DFT results

crystal, space group, case, theory, remark, result
antifluorite Li₂Te, -, under 1.5 GPa pressure, DFT-PBEsol, -, CBM effective mass 0.34 mₑ
B₂AsSb, "P4̄m2, tetragonal", (001) in-plane biaxial strain of +1%, DFT-PBE, -, a 3.597 Å; c-axis lattice parameter 5.032 Å; ρ 5.569 g/cc; mean nearest-neighbor separation 2.168 Å; minimum first-shell coordination distance d_min of Sb 2.252 Å; largest Sb–ligand distance in the first coordination shell 2.252 Å
Pb₂MnBa, "I4/mmm, tetragonal", -, DFT-PBE, -, computed energy gap 0.00 eV
CuNi₂Co, "C2/m, monoclinic", -, PET-OMat-S (machine-learned potential), -, compression modulus 186 GPa
Ni₆CoPd, "P4/mmm, tetragonal", -, WC, -, net spin moment 0.73 Bohr magnetons per atom
Sn₃AlV₁₂, "Pmmm, orthorhombic", -, r²SCAN+rVV10, doubtful, density of states N(E) averaged over approximately EF ± 0.4 eV 1.150 states/eV per atom
CdGeSi₂O₇, "C2, monoclinic", -, DFT-PBE, -, CBM effective mass 0.36 mₑ
InLaO₃, "Imma, orthorhombic", -, DFT-PBEsol, -, ρ 7.150 g/cc; mean nearest-neighbor separation 2.187 Å; a 5.795 Å; cell parameter along the b axis 8.349 Å; c-axis lattice parameter 5.794 Å; min. NN distance for In 2.137 Å
AlInPSb, "Pmm2, orthorhombic", (010) in-plane biaxial strain of -1.5%, WC, doubtful: the gap is so narrow that the bands may be crossed or inverted, computed energy gap 0.07 eV
Fe3Pt2Ni5, C2/m, -, EAM (force field), -, lowest ω_opt(Γ) (< 0 if imaginary) 56.82 cm-1
H₄MgCdO₄, -, "2D form, in-plane εxx = εyy = +1%", DFT (r2SCAN), -, EA 1.25 eV
ScInN2, C2/m, -, PET-MAD-S 1.6 (machine-learned potential), -, lowest ω_opt(Γ) (< 0 if imaginary) 130.7 cm-1
CuSbBr₄, "P2/m, monoclinic", -, HSE03, -, computed minimum direct energy gap 1.717 eV
Mo₂SeS₃, -, "2D form, in-plane εxx = εyy = -1.6%", DFT (LDA), doubtful, ionisation energy 5.71 eV
Fe₃CoB₄, "Pm, monoclinic", -, LDA (VWN), -, density of states N(E) averaged over approximately EF ± 0.2 eV 0.736 states/eV per atom; spin polarization near EF -72.67 %; largest on-site spin moment 1.197 Bohr magnetons
MoSeTe, "P6̄m2, hexagonal", (0001) in-plane biaxial strain of -4.5%, GW (G₀W₀@PBE), -, computed energy gap 0.70 eV